## Sn$_2$PaNa$_3$S$_6$ [C2/m]
r2SCAN meta-GGA results
vibrational Helmholtz energy A$_{vib}$ at 200 K: 1 meV per atom

## SnZnSbAs [R3m]
r²SCAN+rVV10 results
vibrational Helmholtz energy A$_{vib}$ at 200 K: -6 meV per atom

## Al$_2$CdSeS$_3$ [P1]
r2SCAN meta-GGA results
vibrational Helmholtz energy A$_{vib}$ at 298 K: 0.0 meV per atom

## Ga$_5$As$_3$Se$_3$ [Pmm2]
r²SCAN+rVV10 results
vibrational Helmholtz energy A$_{vib}$ at 200 K: 8 meV per atom

## Fe$_2$Ag$_2$Sr$_3$O$_5$Se$_2$ [I4/mmm]
r2SCAN meta-GGA results
vibrational Helmholtz energy A$_{vib}$ at 298 K: -8 meV per atom

## InYSe$_3$ [R3m]
r²SCAN+rVV10 results
vibrational Helmholtz energy A$_{vib}$ at 200 K: -4 meV per atom

## Ni2WSe4 [I-42m]
r²SCAN+rVV10 results
vibrational Helmholtz energy A$_{vib}$ at 200 K: 2 meV per atom

## ordered MgSe$_{0.75}$S$_{0.25}$ [R3m]
r²SCAN+rVV10 results
vibrational Helmholtz energy A$_{vib}$ at 298 K: -9 meV per atom

## ordered Mg$_{0.5}$Hg$_{0.5}$Se [Cm]
r²SCAN+rVV10 results
vibrational Helmholtz energy A$_{vib}$ at 200 K: -9 meV per atom

## Ag5CuF8 [I-4]
r2SCAN meta-GGA results
vibrational Helmholtz energy A$_{vib}$ at 200 K: 5 meV per atom

## Ga$_2$MnSeS$_3$ [P1]
r2SCAN meta-GGA results
vibrational Helmholtz energy A$_{vib}$ at 298 K: -9 meV per atom

## BaFe$_2$P$_2$O$_8$ [P1]
r²SCAN+U results
vibrational Helmholtz energy A$_{vib}$ at 600 K: -27 meV per atom

## HgAgAsS$_3$ [Cc]
r2SCAN meta-GGA results
vibrational Helmholtz energy A$_{vib}$ at 200 K: -3 meV per atom

## Tl2HgGeTe4 [I-42m]
r²SCAN+rVV10 results
vibrational Helmholtz energy A$_{vib}$ at 100 K: 1 meV per atom

## Ag$_2$GeS$_3$ [Imm2]
r2SCAN meta-GGA results
vibrational Helmholtz energy A$_{vib}$ at 200 K: 0.0 meV per atom

## InMgYS$_4$ [Imma]
r2SCAN meta-GGA results
vibrational Helmholtz energy A$_{vib}$ at 298 K: -8 meV per atom

## In$_2$CuAsS$_2$ [I$\bar{4}$m2]
r2SCAN meta-GGA results
vibrational Helmholtz energy A$_{vib}$ at 200 K: 4 meV per atom

## FeCd$_2$GeO$_4$ [P1]
r²SCAN+U results
vibrational Helmholtz energy A$_{vib}$ at 298 K: 9 meV per atom

## Cu$_2$GeS$_3$ [Imm2]
r2SCAN meta-GGA results
vibrational Helmholtz energy A$_{vib}$ at 298 K: -9 meV per atom

## ZnSnAs2 [R3m]
r²SCAN+rVV10 results
vibrational Helmholtz energy A$_{vib}$ at 200 K: 1 meV per atom

## Sb$_2$OSe$_2$ [C2/m]
r²SCAN+rVV10 results
vibrational Helmholtz energy A$_{vib}$ at 200 K: 4 meV per atom

## AgOCN [P2$_1$/m]
r²SCAN+rVV10 results
vibrational Helmholtz energy A$_{vib}$ at 50 K: 91 meV per atom
vibrational Helmholtz energy A$_{vib}$ at 100 K: 86 meV per atom
vibrational Helmholtz energy A$_{vib}$ at 200 K: 68 meV per atom
vibrational Helmholtz energy A$_{vib}$ at 298 K: 42 meV per atom
vibrational Helmholtz energy A$_{vib}$ at 600 K: -72 meV per atom
vibrational Helmholtz energy A$_{vib}$ at 1000 K: -273 meV per atom

## In$_4$CdAs$_4$Se [R3m]
r²SCAN+rVV10 results
vibrational Helmholtz energy A$_{vib}$ at 200 K: -5 meV per atom